First-principles data

Formula	Case	Method	Remark	Result
amorphous 3:2:1 indium-gallium-zinc oxide	O atom (neighbours In at 2.06 Å (which has 4 O), In at 2.21 Å (5 O), In at 2.21 Å (6 O), In at 2.37 Å (6 O); 2.76 Å from the defect) at an O vacancy (charge +2; the missing O was bonded to 4 In; nearest metals In at 2.2 Å, In at 2.4 Å, In at 2.5 Å, In at 2.5 Å and In at 3.0 Å)	r2SCAN meta-GGA	such values missed their lab check; a learned potential made the glass	quadrupole coupling C_Q of ¹⁷O -2.95 MHz; field-gradient asymmetry η 0.53
amorphous 1:4:1 indium-gallium-zinc oxide	O atom (bonded to 2 In and 1 Ga; 2.77 Å from the defect) at interstitial H (charge -1; as H on metal; nearest metals Ga at 1.8 Å, In at 1.9 Å, Ga at 2.2 Å, Ga at 3.2 Å and Ga at 3.3 Å)	HSE06 on r²SCAN geometries	such values missed their lab check; a learned potential made the glass; usually not the lowest form at this charge; includes a lasting rearrangement of the glass	quadrupole coupling C_Q of ¹⁷O 5.77 MHz
amorphous 1:1:4 indium-gallium-zinc oxide	O atom (bonded to 1 In, 1 Ga and 2 Zn; 2.80 Å from the defect) at an O vacancy holding one H (charge -1; as H on metal; the missing O was bonded to 1 Ga and 2 Zn; nearest metals Ga at 1.6 Å, Zn at 1.7 Å, Zn at 2.3 Å, Zn at 3.1 Å and Zn at 3.2 Å)	LAK on r²SCAN geometries	such values missed their lab check; a learned potential made the glass; metals trap two of the electrons, and in HSE06 such forms are almost never as stable as charge +1; the sign means little, as η is near 1	quadrupole coupling C_Q of ¹⁷O -2.58 MHz
amorphous indium-zinc oxide (2:1 In:Zn)	O atom (bonded to 1 In and 2 Zn at 1.88 to 2.05 Å), no defects, quench #8	LAK on r²SCAN geometries	such values missed their lab check; a learned potential made the glass	quadrupole coupling C_Q of ¹⁷O 4.32 MHz
amorphous Ga-Zn oxide (Ga:Zn = 1:2)	O atom (bonded to 1 Ga and 2 Zn; 3.15 Å from the defect) at an O vacancy (charge +2; the missing O was bonded to 1 Ga and 2 Zn; nearest metals Zn at 2.4 Å, Ga at 2.4 Å, Zn at 3.0 Å, Zn at 3.2 Å and Zn at 3.5 Å)	HSE06 on r²SCAN geometries	such values missed their lab check; a learned potential made the glass	quadrupole coupling C_Q of ¹⁷O 5.07 MHz
amorphous indium-gallium oxide (1:5 In:Ga)	O atom (bonded to 1 In and 2 Ga; 2.43 Å from the defect) at an O vacancy (charge +2; the missing O was bonded to 3 Ga; nearest metals Ga at 1.7 Å, Ga at 2.1 Å, Ga at 2.2 Å, Ga at 2.5 Å and Ga at 3.3 Å)	LAK on r²SCAN geometries	such values missed their lab check; a learned potential made the glass	quadrupole coupling C_Q of ¹⁷O 3.80 MHz
amorphous 2:1:3 indium-gallium-zinc oxide	O atom (bonded to 1 In and 2 Ga; 3.01 Å from the defect) at interstitial H (charge +1; as a hydroxyl; nearest metals Zn at 2.6 Å, Ga at 2.8 Å, In at 2.8 Å, In at 2.8 Å and Ga at 2.9 Å)	LAK on r²SCAN geometries	such values missed their lab check; a learned potential made the glass; includes a lasting rearrangement of the glass	quadrupole coupling C_Q of ¹⁷O 4.04 MHz
amorphous InGaZnO<sub>4</sub>	O atom (bonded to 2 In, 1 Ga and 1 Zn; 3.11 Å from the defect) at an O vacancy with one H 2.3 Å away (charge -1; as H on metal; the missing O was bonded to 3 In and 1 Ga; the metals nearest to the vacant site are In at 1.9 Å, In at 1.9 Å, Ga at 2.1 Å, In at 2.6 Å and Ga at 3.6 Å)	r2SCAN meta-GGA	such values missed their lab check; a learned potential made the glass; it may ionize in a larger cell; metals trap two of the electrons, and in HSE06 such forms are almost never as stable as charge +1; the sign means little, as η is near 1	quadrupole coupling C_Q of ¹⁷O -1.02 MHz; field-gradient asymmetry η 1
amorphous gallium-zinc oxide (1:1 Ga:Zn)	O atom (bonded to 2 Ga and 1 Zn; to 2 Ga and 2 Zn without the defect; 1.81 Å from the defect) at interstitial H (charge -1; as a hydroxyl; nearest metals Zn at 2.3 Å, Zn at 2.4 Å, Ga at 2.6 Å, Zn at 2.9 Å and Ga at 2.9 Å)	LAK on r²SCAN geometries	such values missed their lab check; a learned potential made the glass; metals trap two of the electrons; includes a lasting rearrangement of the glass	quadrupole coupling C_Q of ¹⁷O -4.10 MHz
amorphous 1:3:2 indium-gallium-zinc oxide	O atom (bonded to 1 In, 2 Ga and 1 Zn; 3.58 Å from the defect) at interstitial H (charge +1; as a hydroxyl; nearest metals Zn at 2.3 Å, Ga at 2.3 Å, Zn at 2.8 Å, Ga at 2.9 Å and Ga at 3.0 Å)	LAK on r²SCAN geometries	such values missed their lab check; a learned potential made the glass; includes a lasting rearrangement of the glass	quadrupole coupling C_Q of ¹⁷O -1.38 MHz
amorphous In-Ga-Zn oxide (In:Ga:Zn = 2:3:1)	O atom (neighbours Ga at 1.85 Å (which has 5 O), In at 2.09 Å (4 O), In at 2.12 Å (6 O); 3.87 Å from the defect) at interstitial H (charge -1; as H on metal; nearest metals Ga at 1.6 Å, In at 2.0 Å, Zn at 3.0 Å, Ga at 3.1 Å and In at 3.5 Å)	HSE06 on r²SCAN geometries	such values missed their lab check; a learned potential made the glass; usually not the lowest form at this charge; includes a lasting rearrangement of the glass	quadrupole coupling C_Q of ¹⁷O 5.00 MHz; field-gradient asymmetry η 0.44
amorphous 3:1:1 indium-gallium-zinc oxide	O atom (bonded to 4 In; 3.26 Å from the defect) at an O vacancy holding two H (charge +2; as one H on metal and a hydroxyl; the missing O was bonded to 4 In; nearest metals In at 2.1 Å, In at 2.5 Å, In at 2.6 Å, In at 3.1 Å and In at 3.7 Å)	LAK on r²SCAN geometries	such values missed their lab check; a learned potential made the glass; the sign means little, as η is near 1	quadrupole coupling C_Q of ¹⁷O -1.64 MHz